Simulation summary

At the r²SCAN+rVV10 level, LiBa2GeH in P21/m shows a zz component of the Li electric-field-gradient tensor in its principal axis system of 0.098 ×10²¹ V/m², an asymmetry parameter η of the Li EFG tensor of 0.70, an absolute value of the nuclear quadrupole coupling constant of lithium of 0.095 MHz, a highest-frequency Li NQR line of 0.051 MHz, a zz component of the Ge electric-field-gradient tensor in its principal axis system of 1.36 ×10²¹ V/m² and an asymmetry parameter η of the Ge EFG tensor of 0.19.